r2SCAN+U predicts that Na$_3$Ni$_2$OsO$_6$ [No. 12] has an average QTAIM charge of Na of 0.87 e, an average QTAIM charge of Ni of 1.28 e, an average QTAIM charge of Os of 2.28 e and an average QTAIM charge of O of -1.24 e.